First-principles data

crystal & case & theory & remark & result \\
\hline
carbon on oxygen's site with extra hydrogen near the interface of amorphous SiO2 on amorphous InGaZnO4, model 2 & in the amorphous SiO2, 1.7 Å away from interface 1 & DFT (r2SCAN) & one site in one model; one charge is only metastable; a lower electronic state wasn't relaxed; the same calculation in HSE06 missed its lab check & E_t − E_v (0/-1), a-InGaZnO4 2.66 eV \\
oxygen vacancy with incorporated selenium near the interface between amorphous Al2O3 and the amorphous InGaZnO4 beneath it & in the amorphous Al2O3, 0.6 Å away from interface 1 & TASK & one site in one model; a metastable level in HSE06; includes a wider rearrangement of the stack; the same calculation in HSE06 missed its lab check & E_t − E_v (+2/+1), a-InGaZnO4 1.43 eV; E_t − E_v (+1/0), a-InGaZnO4 1.03 eV \\